Computed values

ZrNb2Ti3Ge2Si [Amm2]
functional: r2SCAN
mean distance from Nb to its 11 nearest neighbours: 2.916 Å